{"formula": "an O vacancy in amorphous In-Zn oxide (In:Zn = 1:1)", "case": "162-atom sample no. 6, Fermi level at the conduction band minimum, against ½O2", "xc": "DD-PBE0", "remark": "a learned potential made the glass; not checked against measurements", "sum of the lowest formation energy and the long-range migration barrier, charge +2 [eV]": 3.72}